First-principles data

transition-state theory on r2SCAN+rVV10 run on clean TiN (100) facet, reaction [C6H4N3]* + Mo(CO)6 → [C6H4N3]Mo(CO)5* + CO at a full inhibitor layer of benzotriazole (bound by benzotriazole → C6H4N3* + ½ H2; 5.0 per nm²), 1.78 nm² supercell, gas pressure 10 Pa (remark: not checked against measurements; from a constrained structure, not a true saddle; the final products' energy is unknown; with estimated vibrations) finished: log10 of the site-normalized net reaction rate in s⁻¹ at 150 °C, with competing channels neglected = -73.9, log10 of the site-normalized net reaction rate in s⁻¹ at 250 °C, with competing channels neglected = -60.1, log10 of the site-normalized net reaction rate in s⁻¹ at 350 °C, with competing channels neglected = -50.8
rev-vdW-DF2//r2SCAN+rVV10 run on clean W(110), reaction [C4H9S]* + ZrCp(NMe2)3 → NMe2* + [C4H9S]Zr(C5H5)(NMe2)2 (ZrCp(NMe2)3 = (cyclopentadienyl)tris(dimethylamido)zirconium) at a full inhibitor layer of butanethiol (bound by BuSH → C4H9S* + ½ H2; 6.1 per nm²), less one molecule per cell,, 1.48 nm² periodic slab model (remark: not checked against measurements; from a constrained structure, not a true saddle; the reference layer relaxed to a lower form) finished: E_TS − E(separated reactants) = 6.19 eV, energy barrier with respect to the adsorbed state = 6.74 eV
transition-state theory on HSE06-D3(BJ)//r2SCAN+rVV10 run on α-cristobalite SiO2(101) slab terminated with chlorine at 4.9 atoms/nm², (cyclopentadienyl)tris(dimethylamido)hafnium adsorbed, 1.63 nm² supercell, gas pressure 10 Pa (remark: not checked against measurements) finished: log10 of the equilibrium fractional coverage by the intact molecule at 250 °C, ignoring reactions = -8.4
transition-state theory on optB88-vdW//r2SCAN+rVV10 run on amorphous HfO2 with 6.7 OH per nm², reaction Hf(NEtMe)4 → HfC12H32N4(H)* (in which the surface's O-H bond parts, with what it took from the surface in brackets; Hf(NEtMe)4 = tetrakis(ethylmethylamido)hafnium) at a full inhibitor layer of trimethoxy(propyl)silane (bound by Si(nPr)(OMe)3 + H* → SiC5H13O2* + CH4O; 2.5 per nm²), 1.19 nm² cell, gas at 10 Pa (remark: not checked against measurements; an unconfirmed saddle; one patch of a glass that a learned potential made; other bonds change too; the product can fall back, so it assumes a further step that takes 1 s; with estimated vibrations) finished: log10 of the site-normalized net reaction rate in s⁻¹ at 250 °C, with competing channels neglected = -18.3, log10 of the site-normalized net reaction rate in s⁻¹ at 350 °C, with competing channels neglected = -18.3
transition-state theory on rev-vdW-DF2//r2SCAN+rVV10 run on clean Ru(0001), reaction Ru(acac)3 → C15H20O6Ru* + H* (by C-H scission; Ru(acac)3 = tris(acetylacetonato)ruthenium) at a full inhibitor layer of butanethiol (bound by BuSH → C4H9S* + ½ H2; 5.7 per nm²), 1.57 nm² supercell, gas pressure 10 Pa (remark: not checked against measurements; a surface atom is drawn up, over an unknown barrier; from a constrained structure, not a true saddle; the final products' energy is unknown; with estimated vibrations) finished: log10 of the site-normalized net reaction rate in s⁻¹ at 150 °C, with competing channels neglected = -48.3, log10 of the site-normalized net reaction rate in s⁻¹ at 250 °C, with competing channels neglected = -40.4, log10 of the site-normalized net reaction rate in s⁻¹ at 350 °C, with competing channels neglected = -35.0
transition-state theory on r2SCAN+rVV10 run on clean Cu(111), reaction Ta(NtBu)(NMe2)3 → C10H26N4Ta* + H* (by C-H scission; Ta(NtBu)(NMe2)3 = (tert-butylimido)tris(dimethylamido)tantalum), 1.48 nm² supercell, gas pressure 10 Pa (remark: this method missed its lab check on sticking probabilities) finished: Arrhenius activation energy for reaction from the adsorbed state (250 °C) = 0.87 eV, log₁₀ of the Arrhenius prefactor for the surface reaction starting from the adsorbed state, in s⁻¹, at 250 °C = 14.1, common logarithm of the forward reaction rate coefficient (per second, from the adsorbed state) at 250 °C = 5.7, log10(k_rev/s⁻¹) at 250 °C = 7.0, decadic logarithm of the reaction probability per incident molecule at 250 °C = 0.0